Crystal & Case & Functional & Remark & Quadrupole coupling C_Q of ¹⁷O [MHz] \\
\hline
amorphous InGaZnO4 of low density (4.75 g/cm³) & O atom (bonded to 2 In and 1 Ga; to 3 In and 1 Ga without the defect; 2.69 Å from the defect) at an O vacancy holding two H (charge 0; as two H on metals; the missing O was bonded to 2 In and 1 Ga; nearest metals Ga at 1.9 Å, In at 2.3 Å, In at 2.3 Å, In at 3.5 Å and Zn at 4.0 Å) & LAK on r2SCAN geometries & such values missed their lab check; a learned potential made the glass & 3.84 \\